DFT results

We ran HSE06 on AuLi3O3 in #136 and found that its calculated direct band gap is 3.82 eV, its calculated energy gap including spin-orbit interaction is 3.65 eV and its calculated direct gap Eg,dir with spin-orbit coupling included is 3.86 eV.

When PaBaTl2F8 in #119 is calculated with HSE06, the calculated direct band gap is 2.83 eV.

We ran HSE06 on TlAuK2O in #11 and found that its calculated direct band gap is 1.01 eV, its calculated energy gap including spin-orbit interaction is 0.32 eV and its calculated direct gap Eg,dir with spin-orbit coupling included is 0.97 eV.

When CrPSe3 in #11 is calculated with HSE06, the calculated direct band gap is 1.06 eV.

We ran HSE06 on FeLiKBr4 in #82 and found that its calculated direct band gap is 3.73 eV.

When KRb3S2 in #115 is calculated with r2SCAN+rVV10, the calculated direct band gap is 2.36 eV.

When FeCl2F in #52 is calculated with r2SCAN+U, the calculated direct band gap is 1.96 eV.

When MnBiO2Cl in #11 is calculated with HSE06, the calculated direct band gap is 3.87 eV and the calculated energy gap including spin-orbit interaction is 3.61 eV.

We ran r2SCAN on Rb3SeO4F in #215 and found that its calculated direct band gap is 4.82 eV.

When Ca3Zr2SnN6 in C2/m is calculated with HSE06, the calculated direct band gap is 2.53 eV, the calculated energy gap including spin-orbit interaction is 2.02 eV and the calculated direct gap Eg,dir with spin-orbit coupling included is 2.53 eV.

We ran HSE06 on AuRbCsSb in #11 and found that its calculated direct band gap is 1.50 eV, its calculated energy gap including spin-orbit interaction is 1.44 eV and its calculated direct gap Eg,dir with spin-orbit coupling included is 1.45 eV.

When C22H22N2O6 in #2 is calculated with HSE06, the calculated direct band gap is 4.95 eV and the calculated energy gap including spin-orbit interaction is 4.79 eV.